crystal; system; theory; remark; result
amorphous SiO2 with 4.1 OH per nm²; "reaction O-H* + MoCl5 → O-MoCl4* + HCl at a full inhibitor layer of trimethoxy(propyl)silane (bound by Si(nPr)(OMe)3 + H* → SiC5H13O2* + CH4O; 2.8 per nm²), less one molecule per cell,, 1.45 nm² cell, gas at 10 Pa"; transition-state theory on r2SCAN+rVV10; "not checked against measurements; one patch of a glass that a learned potential made; the slab has a lower form; with estimated vibrations"; "Arrhenius activation energy referenced to the adsorbed state at 400 °C 1.04 eV; log10 of the attempt frequency for reaction from the adsorbed state in s⁻¹ at 400 °C 13.2; log10 of the forward rate constant from the adsorbed state (s⁻¹) at 400 °C 5.4; decadic logarithm of the reverse reaction rate constant, k in s⁻¹, at 400 °C 9.3; Arrhenius activation energy for desorption of the gaseous product at 400 °C 0.21 eV; log10 of the attempt frequency for desorption of the volatile product in s⁻¹ at 400 °C 14.3"
a-Si₃N₄ surface bearing 4.3 NH₂ groups and 4.3 NH groups per nm²; "reaction [C5H7O2]* + Ru(dmbd)(CO)3 → [C5H7O2]Ru(dmbd)(CO)2* + CO (Ru(dmbd)(CO)3 = tricarbonyl(2,3-dimethylbutadiene)ruthenium) at a full inhibitor layer of acetylacetone (enol) (bound by Hacac + NH2* → C5H7O2* + NH3; 3.4 per nm²), less one molecule per cell,, 1.16 nm² cell, gas at 10 Pa"; transition-state theory on r2SCAN+rVV10; "not checked against measurements; an unconfirmed saddle; its edge-sharing tetrahedra may be unusually reactive; one patch of a glass that a learned potential made; the slab has a lower form; with estimated vibrations"; "Arrhenius activation energy referenced to the adsorbed state at 250 °C 1.83 eV; log10 of the attempt frequency for reaction from the adsorbed state in s⁻¹ at 250 °C 14.2; log10 of the forward rate constant from the adsorbed state (s⁻¹) at 250 °C -3.5; decadic logarithm of the reverse reaction rate constant, k in s⁻¹, at 250 °C 7.6; log10 of the reactive sticking probability at 250 °C -15.5"